DFT results

crystal	method	Δ‡S at 298 K and 1 bar (singlet PES, referenced to separated reactants) [J/(mol K)]	ZPE(TS) − ΣZPE(isolated reactants) for the singlet path [kJ mol⁻¹]
vapor-phase conversion of WO(CH3)3Cl and Al(CH3)3 into WO(CH3)4 and Al(CH3)2Cl by exchange of ligands	ωB97X-D3(BJ)	-217.2	12.7
vapor-phase conversion of Ti(CH3)Cl3 and SiH2I2 into TiCl3I and SiH2ICH3 by exchange of ligands	ωB97X-D3(BJ)	-204.5	10.5
gas-phase protolysis MoH2Cp2 + HBr → MoHCp2Br + H2	ωB97X-D3(BJ)	-134.1	3.8
the gas-phase ligand exchange WF6 + In(CH3)3 → W(CH3)F5 + In(CH3)2F	ωB97X-D3(BJ) (ωB97X-V for some structures)	-180.0	6.6